Simulation summary

Compound, Functional, Total energy change from the initial state [eV]
"Si: the Si(001) surface with 2 N, 1 O and 1 H added, and 1 Si removed, structure a7818b", PBEsol, 0.30